Calculated properties

According to r2SCAN+rVV10, Ge(111) with a full top-site H termination (one H per top Ge atom) after adsorbing 4.8 H per nm² (A = 1.25 nm² per surface cell) (remark: a rebuilt layer, which a real surface needn't reach) has a no. of broken back bonds (whole cell) of 3.